GaIn₂Sn₃ (space group Cmmm) / DFT-r2SCAN / occupation n_5s per In atom: 1.4 / DOS-weighted average of E − E_F over occupied In 5s states: -4.33 eV / occupation n_5p per In atom: 1.6 / DOS-weighted average of E − E_F over occupied In 5p states: -4.04 eV / occupation n_4s per Ga atom: 1.4 / DOS-weighted average of E − E_F over occupied Ga 4s states: -5.37 eV
IrPdSi2 (space group Pmc21) / DFT-r2SCAN / imaginary dielectric function ε_2 (interband only) at 3 eV: 17 / imaginary dielectric function ε_2 (interband only) at 5 eV: 10
AcCm₃(PO₄)₄ (space group Cm) / DFT-r2SCAN / E_f: -3.16 eV atom⁻¹
CaGdO₂ (space group R-3m) / DFT-r2SCAN / largest sphere-integrated spin magnetisation: 6.96 μ_B
Na₃As (sodium arsenide) (space group P6₃/mmc) / DFT-r2SCAN / modulus of rigidity: 15.8 GPa / E-modulus: 39.0 GPa / Poisson ratio (ν): 0.24 / ρ: 2.42 g/cm^3 / modulus of hydrostatic compression: 24.8 GPa / universal elastic anisotropy index: 0.59 [lab value: density 2.328 g/cm³ (hexagonal), bulk modulus 24.5 GPa (α)]
Bi₃In₅S₁₂ (space group C2/m) / DFT-r2SCAN / E_hull: 10 meV per atom / atomization energy per atom: 3.35 eV atom⁻¹ / ρ: 5.60 g/cm^3 / formation energy with SOC: -0.587 eV atom⁻¹
C₉H₇ClN₂ (space group P-1) / r2SCAN+rVV10 / electron DOS effective mass: 10 m₀ / N_c at room temperature: 8.1e+20 cm^-3 / spacing of the two lowest CBs: 0.12 eV / effective mass of holes: 3.9 m₀ / valence band DOS mass: 10 m₀ / VB effective density of states at room temperature: 8.1e+20 cm^-3
Br₈InPb₂Sc (space group P2/m) / r2SCAN+rVV10 shifted to the HSE06 gap / long-wavelength limit of the optical refractive index n_∞: 2.16 / ion-clamped dielectric constant: 4.69 / real refractive index (589 nm): 2.33 / static electronic birefringence: 0.104 / 589 nm birefringence: 0.208 / lowest photon energy with direct absorption coefficient α_dir ≥ 1 μm⁻¹: 2.49 eV
CrGaNb (space group Amm2) / DFT-r2SCAN / density of states at the Fermi level: 0.65 per eV per atom
AlZn₃Zr₂ (space group Pmm2) / DFT-r2SCAN / average imaginary part of the interband relative permittivity (800–2500 nm): 25
CdLaRbS₃ (space group Cmcm) / r2SCAN+rVV10 / E(VB) − E(VB−1): 0.00 eV
Ge₂SbTi₈ (space group C2/m) / DFT-r2SCAN / elastic stiffness constant C44: 69.9 GPa / elastic stiffness constant C55: 48.9 GPa / elastic stiffness constant C66: 81.5 GPa / elastic stiffness constant C15: -2.5 GPa / elastic stiffness constant C25: 27.6 GPa / elastic stiffness constant C35: -17.0 GPa
C₁₄H₁₄Br₂N₆O (space group P-1) / r2SCAN+rVV10 shifted to the HSE06 gap / lowest photon energy with direct absorption coefficient α_dir ≥ 1 μm⁻¹: 3.83 eV / theoretical offset of the absorption onset above the band gap: 0.03 eV / lowest photon energy with direct absorption coefficient α_dir ≥ 10 μm⁻¹: 3.90 eV / optical absorption coefficient for vertical transitions at a wavelength of 589 nm: 0.00 per μm / η_max of an ideal 0.5 μm thick solar cell (direct transitions only): 0.2 %
BaAg2InTe4 (space group I-42m) / r2SCAN+rVV10 / absorption cross section per unit volume of a small sphere in water from 400 to 700 nm: 8.4 μm²/μm³ / absorption cross section per unit volume of a small sphere in water from 700 to 1350 nm: 2.7 μm²/μm³
BaH₄Mg (space group Cmcm) / GW (G0W0 from r2SCAN) / theoretical direct gap E_g^dir: 4.68 eV / Z(VBM): 0.78 / quasi-particle pole strength at the conduction band bottom: 0.82 / theoretical energy gap including spin-orbit interaction: 4.35 eV / theoretical smallest same-k valence-to-conduction gap with SOC: 4.69 eV
CuAgIn2 (space group Amm2) / DFT-r2SCAN / occupation n_5p per In atom: 2.1 / DOS-weighted average of E − E_F over occupied In 5p states: -3.48 eV